Computed values

crystal  symmetry  functional  CO adsorption energy (HSE06) [eV]
(10-1)-oriented Sc3MoN4 surface  P2/c  the study of adsorption in HSE06 (starting from r²SCAN's structures)  -0.97